DD-PBE0 on HSE06 geometries gives the Si<sub>Hf</sub>–Si<sub>Hf</sub> center in HfO<sub>2</sub> (Pca2<sub>1</sub>) (charge -1, spin 1/2, about C1 symmetry, nucleus: O with 1 Si at 1.65 Å and 2 Hf at 2.19 to 2.21 Å, 1.65 Å from the atom with the most spin) (remark: this charge is never the stable one; the electron may be partly the host's own) an isotropic hyperfine interaction with the oxygen-17 nucleus of -70.9 MHz, a ¹⁷O anisotropic HFCC A<sub>aniso</sub> (A∥ = A<sub>iso</sub> + 2A_aniso) of -12.0 MHz, a ¹⁷O C<sub>Q</sub> of 3.27 MHz and a net spin within the atom's Voronoi cell of 0.073 electrons. DD-PBE0 on HSE06 geometries predicts that the Ta<sub>Zr</sub>–Sc<sub>Zr</sub> center in monoclinic ZrO<sub>2</sub> (charge +1, spin 1/2, about C1 symmetry, nucleus: O with 3 Zr at 2.06 to 2.16 Å, 2.75 Å from the atom with the most spin) has an isotropic hyperfine interaction with the oxygen-17 nucleus of -5.61 MHz, a ¹⁷O anisotropic HFCC A<sub>aniso</sub> (A∥ = A<sub>iso</sub> + 2A_aniso) of -6.81 MHz, a ¹⁷O C<sub>Q</sub> of 0.70 MHz and a net spin within the atom's Voronoi cell of 0.039 electrons. DD-PBE0 on HSE06 geometries predicts that the W<sub>Hf</sub>–Sc<sub>Hf</sub> center in ordered Hf<sub>0.5</sub>Zr<sub>0.5</sub>O<sub>2</sub> (Pc) (polar orthorhombic phase, Hf and Zr in alternate (001) planes, charge 0, spin 1/2, about C1 symmetry, nucleus: O with 1 W at 1.94 Å, 1 Hf at 2.23 Å and 1 Zr at 2.23 Å, 1.94 Å from the atom with the most spin) has an isotropic hyperfine interaction with the oxygen-17 nucleus of 0.23 MHz, a ¹⁷O anisotropic HFCC A<sub>aniso</sub> (A∥ = A<sub>iso</sub> + 2A_aniso) of -9.07 MHz, a ¹⁷O C<sub>Q</sub> of 3.89 MHz and a net spin within the atom's Voronoi cell of 0.060 electrons. PBEsol on HSE06 geometries predicts that the H<sub>i</sub>–Ti<sub>Mg</sub> center in MgO (charge 0, spin 1/2, about Cs symmetry, nucleus: O with 6 Mg at 2.03 to 2.19 Å and 1 H at 2.04 Å, 3.65 Å from the atom with the most spin) has an isotropic hyperfine interaction with the oxygen-17 nucleus of 4.74 MHz, a ¹⁷O anisotropic HFCC A<sub>aniso</sub> (A∥ = A<sub>iso</sub> + 2A_aniso) of 0.71 MHz, a ¹⁷O C<sub>Q</sub> of 0.76 MHz and a net spin within the atom's Voronoi cell of -0.006 electrons. r²SCAN on HSE06 geometries gives Tc<sub>In</sub> in c-In<sub>2</sub>O<sub>3</sub> (charge +1, spin 3/2, on the In site with 6 O at a mean 2.18 Å, about S6 symmetry, nucleus: O with 4 In at 2.12 to 2.24 Å, 4.01 Å from the atom with the most spin, mean of 6 alike) (remark: in a test radical the isotropic part was over 25% off the all-electron value) an isotropic hyperfine interaction with the oxygen-17 nucleus of -0.46 MHz and a ¹⁷O anisotropic HFCC A<sub>aniso</sub> (A∥ = A<sub>iso</sub> + 2A_aniso) of -0.16 MHz. DD-PBE0 on HSE06 geometries gives S<sub>O</sub> in rutile SnO<sub>2</sub> (P4<sub>2</sub>/mnm) (charge +1, spin 1/2, about C2v symmetry, nucleus: O with 3 Sn at 2.07 to 2.08 Å, 2.9 Å from the atom with the most spin, mean of 4 alike) (remark: this charge is never the stable one) an isotropic hyperfine interaction with the oxygen-17 nucleus of -3.09 MHz, a ¹⁷O anisotropic HFCC A<sub>aniso</sub> (A∥ = A<sub>iso</sub> + 2A_aniso) of -4.20 MHz, a ¹⁷O C<sub>Q</sub> of 6.22 MHz and a net spin within the atom's Voronoi cell of 0.022 electrons. DD-PBE0 on HSE06 geometries predicts that V<sub>Si</sub> in zircon-type ZrSiO<sub>4</sub> (charge 0, spin 1, about C1 symmetry, nucleus: O with 1 Si at 1.64 Å and 2 Zr at 2.17 to 2.24 Å, 2.65 Å from the atom with the most spin) (remark: a lower, rearranged state exists; the state is in doubt) has an isotropic hyperfine interaction with the oxygen-17 nucleus of -2.60 MHz, a ¹⁷O anisotropic HFCC A<sub>aniso</sub> (A∥ = A<sub>iso</sub> + 2A_aniso) of -1.92 MHz, a ¹⁷O C<sub>Q</sub> of -2.46 MHz and a net spin within the atom's Voronoi cell of 0.018 electrons. r²SCAN on HSE06 geometries predicts that the F<sub>O</sub>–Al<sub>Ti</sub> center in rutile TiO<sub>2</sub> (P4<sub>2</sub>/mnm) (charge +1, spin 1/2, about C1 symmetry, nucleus: O with 3 Ti at 1.90 to 2.01 Å, 2.79 Å from the atom with the most spin, mean of 2 alike) (remark: in a test radical the isotropic part was over 25% off the all-electron value) has an isotropic hyperfine interaction with the oxygen-17 nucleus of -5.75 MHz and a ¹⁷O anisotropic HFCC A<sub>aniso</sub> (A∥ = A<sub>iso</sub> + 2A_aniso) of -4.71 MHz. HSE06 gives Re<sub>Si</sub> in α-quartz SiO<sub>2</sub> (charge +2, spin 1/2, about C2 symmetry, nucleus: O with 1 Si at 1.73 Å and 1 Re at 1.77 Å, 1.77 Å from the atom with the most spin, mean of 2 alike) an isotropic hyperfine interaction with the oxygen-17 nucleus of -6.65 MHz, a ¹⁷O anisotropic HFCC A<sub>aniso</sub> (A∥ = A<sub>iso</sub> + 2A_aniso) of -18.3 MHz, a ¹⁷O C<sub>Q</sub> of -4.50 MHz, a η<sub>EFG</sub> of 0.51, a net spin within the atom's Voronoi cell of 0.095 electrons and a net s-electron spin within the atom's projector augmented-wave sphere of 0.001 electrons. DD-PBE0 on HSE06 geometries predicts that the Li<sub>Zn</sub>–Ag<sub>Zn</sub> center in ZnO (charge -1, spin 1/2, about Cs symmetry, nucleus: O with 1 Li at 1.92 Å and 3 Zn at 1.93 Å, 4.6 Å from the atom with the most spin) has an isotropic hyperfine interaction with the oxygen-17 nucleus of -1.51 MHz, a ¹⁷O anisotropic HFCC A<sub>aniso</sub> (A∥ = A<sub>iso</sub> + 2A_aniso) of -1.46 MHz, a ¹⁷O C<sub>Q</sub> of 3.10 MHz and a net spin within the atom's Voronoi cell of 0.008 electrons. PBEsol on HSE06 geometries gives the V<sub>Al</sub>–Zn<sub>Al</sub> center in α-Al<sub>2</sub>O<sub>3</sub> (R-3c) (charge -2, spin 1, about C1 symmetry, nucleus: O with 2 Al at 1.85 to 1.90 Å and 1 Zn at 2.12 Å, 3.25 Å from the atom with the most spin) an isotropic hyperfine interaction with the oxygen-17 nucleus of -13.1 MHz, a ¹⁷O anisotropic HFCC A<sub>aniso</sub> (A∥ = A<sub>iso</sub> + 2A_aniso) of -42.5 MHz, a ¹⁷O C<sub>Q</sub> of -9.47 MHz and a net spin within the atom's Voronoi cell of 0.597 electrons. PBEsol on HSE06 geometries gives O on C's site next to Sn on C's site in C (Fd-3m) (charge +1, spin 1/2, about Cs symmetry, nucleus: O with 2 C at 1.45 Å and 1 Sn at 1.88 Å, part of the defect, 2.09 Å from the atom with the most spin) an isotropic hyperfine interaction with the oxygen-17 nucleus of -245 MHz, a ¹⁷O anisotropic HFCC A<sub>aniso</sub> (A∥ = A<sub>iso</sub> + 2A_aniso) of -10.2 MHz, a ¹⁷O C<sub>Q</sub> of -10.0 MHz and a net spin within the atom's Voronoi cell of 0.087 electrons.